{"compound": "Al3CrSc3Si2", "space_group": "P-62m", "method": "r²SCAN", "formation energy from the elements [eV/atom]": -0.59}
{"compound": "AgI6Na2Sc", "space_group": "R3", "method": "r2SCAN+rVV10", "formation energy from the elements [eV/atom]": -1.18}
{"compound": "Co2Ni", "space_group": "Immm", "method": "r²SCAN", "formation energy from the elements [eV/atom]": 0.02}
{"compound": "AgCa2ScSe4", "space_group": "P2/m", "method": "r²SCAN", "formation energy from the elements [eV/atom]": -1.73}
{"compound": "B2Gd3Ni13", "space_group": "P6/mmm", "method": "r²SCAN", "formation energy from the elements [eV/atom]": -0.38}
{"compound": "Ag2CsF7", "space_group": "C2/c", "method": "r²SCAN", "formation energy from the elements [eV/atom]": -1.63}
{"compound": "CeVOSe2", "space_group": "C2/m", "method": "r²SCAN", "formation energy from the elements [eV/atom]": -2.19}
{"compound": "Mg5Cu4Zn", "space_group": "P4/mmm", "method": "r²SCAN", "formation energy from the elements [eV/atom]": -0.07}
{"compound": "F6LiPuRb2", "space_group": "Fm-3m", "method": "r2SCAN+U", "formation energy from the elements [eV/atom]": -3.44}
{"compound": "Cl2Cs2I4Pa", "space_group": "C2/m", "method": "r2SCAN+rVV10", "formation energy from the elements [eV/atom]": -1.81}
{"compound": "K2MnS3", "space_group": "Cmcm", "method": "r2SCAN+rVV10", "formation energy from the elements [eV/atom]": -1.12}
{"compound": "Na2PaTe3", "space_group": "C2/m", "method": "r2SCAN+rVV10", "formation energy from the elements [eV/atom]": -1.16}